First-principles data

1. AgRuNi$_{2}$C (P4/mmm): DFT-HSE06 C$_{33}$ 529.8 GPa, C$_{44}$ 76.97 GPa, Poisson's ratio from the Hill-averaged bulk and shear moduli 0.320, polycrystalline longitudinal sound velocity 5.960 km/s, polycrystalline transverse sound velocity 3.064 km/s, θ$_{D}$ from elastic constants 450.0 K
2. SrAl2SnO6 (P-3m1): HSE06+D3 C$_{33}$ 319.3 GPa, C$_{44}$ 102.6 GPa, Poisson's ratio from the Hill-averaged bulk and shear moduli 0.337
3. ordered Sc$_{2}$Cd$_{0.5}$Zn$_{0.5}$Cu (R$\bar{3}$m): DFT-PBEsol C$_{33}$ 160.3 GPa, C$_{44}$ 33.22 GPa, Poisson's ratio from the Hill-averaged bulk and shear moduli 0.309, polycrystalline longitudinal sound velocity 5.000 km/s, polycrystalline transverse sound velocity 2.630 km/s, θ$_{D}$ from elastic constants 333.4 K
4. Co4ZnAl3 (P4/mmm): DFT-r2SCAN C$_{33}$ 322.9 GPa, C$_{44}$ 159.3 GPa, Poisson's ratio from the Hill-averaged bulk and shear moduli 0.224, polycrystalline longitudinal sound velocity 7.267 km/s, polycrystalline transverse sound velocity 4.333 km/s, θ$_{D}$ from elastic constants 636.8 K
5. Sc$_{3}$HfZn$_{4}$ (P4/mmm): DFT-HSE06 C$_{33}$ 124.2 GPa, C$_{44}$ 81.70 GPa, Poisson's ratio from the Hill-averaged bulk and shear moduli 0.244, polycrystalline longitudinal sound velocity 4.963 km/s, polycrystalline transverse sound velocity 2.886 km/s, θ$_{D}$ from elastic constants 359.7 K
6. dialuminum trisulfide (I4$_{1}$md), on the lattice of Al2Se3: DFT-r2SCAN C$_{33}$ 45.88 GPa, C$_{44}$ 20.13 GPa, Poisson's ratio from the Hill-averaged bulk and shear moduli 0.142, polycrystalline longitudinal sound velocity 5.242 km/s, polycrystalline transverse sound velocity 3.386 km/s, θ$_{D}$ from elastic constants 365.3 K
7. HfMn$_{2}$As$_{2}$ (I4/mmm), on the lattice of HfMn2P2: DFT-PBEsol C$_{33}$ 472.5 GPa, C$_{44}$ 89.35 GPa, Poisson's ratio from the Hill-averaged bulk and shear moduli 0.380, polycrystalline longitudinal sound velocity 6.165 km/s, polycrystalline transverse sound velocity 2.714 km/s, θ$_{D}$ from elastic constants 390.5 K
8. WNi2Zn3 (P4/mmm): DFT-PBEsol C$_{33}$ 214.6 GPa, C$_{44}$ 117.0 GPa, Poisson's ratio from the Hill-averaged bulk and shear moduli 0.326, polycrystalline longitudinal sound velocity 5.075 km/s, polycrystalline transverse sound velocity 2.580 km/s, θ$_{D}$ from elastic constants 371.0 K
9. Nb$_{3}$RuMo$_{4}$ (P4/mmm): DFT-PBEsol C$_{33}$ 384.6 GPa, C$_{44}$ 72.52 GPa, Poisson's ratio from the Hill-averaged bulk and shear moduli 0.355, polycrystalline longitudinal sound velocity 5.925 km/s, polycrystalline transverse sound velocity 2.810 km/s, θ$_{D}$ from elastic constants 374.5 K
10. LaCoIn$_{6}$ (P4/mmm): DFT-r2SCAN C$_{33}$ 97.57 GPa, C$_{44}$ 32.15 GPa, Poisson's ratio from the Hill-averaged bulk and shear moduli 0.295, polycrystalline longitudinal sound velocity 3.788 km/s, polycrystalline transverse sound velocity 2.044 km/s, θ$_{D}$ from elastic constants 234.8 K
11. TaAu$_{6}$Sb (P4/mmm), on the lattice of TaPd6Sb: DFT-r2SCAN C$_{33}$ 332.4 GPa, C$_{44}$ 33.68 GPa, Poisson's ratio from the Hill-averaged bulk and shear moduli 0.451, polycrystalline longitudinal sound velocity 4.278 km/s, polycrystalline transverse sound velocity 1.282 km/s, θ$_{D}$ from elastic constants 173.3 K
12. ordered Cs$_{0.5}$K$_{0.5}$ZnP (P$\bar{3}$m1), on the lattice of CsKZn2As2: DFT-PBEsol C$_{33}$ 42.55 GPa, C$_{44}$ 15.03 GPa, Poisson's ratio from the Hill-averaged bulk and shear moduli 0.157, polycrystalline longitudinal sound velocity 3.932 km/s, polycrystalline transverse sound velocity 2.507 km/s, θ$_{D}$ from elastic constants 270.7 K
13. Y$_{6}$Ga$_{3}$O$_{2}$ (I4/mmm): DFT-HSE06 C$_{33}$ 135.3 GPa, C$_{44}$ 31.67 GPa, Poisson's ratio from the Hill-averaged bulk and shear moduli 0.265, polycrystalline longitudinal sound velocity 5.051 km/s, polycrystalline transverse sound velocity 2.858 km/s, θ$_{D}$ from elastic constants 335.4 K
14. Pd$_{2}$Pb$_{3}$ (P6$_{3}$/mmc): DFT-r2SCAN C$_{33}$ 109.7 GPa, C$_{44}$ 28.95 GPa, Poisson's ratio from the Hill-averaged bulk and shear moduli 0.375, polycrystalline longitudinal sound velocity 3.040 km/s, polycrystalline transverse sound velocity 1.361 km/s, θ$_{D}$ from elastic constants 158.3 K
15. Pd$_{2}$NiSn (P4/nmm): DFT-r2SCAN C$_{33}$ 195.8 GPa, C$_{44}$ 72.29 GPa, Poisson's ratio from the Hill-averaged bulk and shear moduli 0.379, polycrystalline longitudinal sound velocity 4.623 km/s, polycrystalline transverse sound velocity 2.043 km/s, θ$_{D}$ from elastic constants 279.1 K
16. ordered Zr$_{0.25}$Ti$_{0.75}$Se$_{2}$ (R$\bar{3}$m): r2SCAN+D3(BJ) C$_{33}$ 40.66 GPa, C$_{44}$ 4.47 GPa, Poisson's ratio from the Hill-averaged bulk and shear moduli 0.289